First-principles data

According to HSE, a slab model of the (001) surface of MoNiB2 (about 13 Å thick, orientation given in the ordered crystal's axes, with cobalt in place of the outermost nickel) has a calculated band gap of 0.00 eV.
According to HISS, the (010) surface of ZrSb in Cmcm (5.2 Å film) has a calculated band gap of 0.00 eV.
According to HSE, TiRuBi2O8 in Amm2 has a calculated band gap of 0.00 eV.
According to optB88-vdW, the ordered RhZn2Ge0.5Si0.5(11-20) surface in P-6m2 (d_slab = 10.2 Å) has a calculated band gap of 0.00 eV.
At the r²SCAN level, BeHg5Te6 in Cm (remark: doubtful: the gap is so narrow that the bands may be crossed or inverted) shows a calculated band gap of 0.07 eV.
According to SOGGA, a slab model of the (100) surface of Cs2MoOF5 (slab thickness ca. 10 Å, Miller indices {110} referred to the underlying cubic lattice) has a calculated band gap of 0.79 eV.
At the HSE level, the (110) surface of Mg3VRh4 in P4/mmm (6.5 Å film) shows a calculated band gap of 0.00 eV.
At the r2SCAN+D3(BJ) level, ordered In0.75Ga0.25Te0.25Se0.5S0.25 in Pm shows a calculated band gap of 0.99 eV.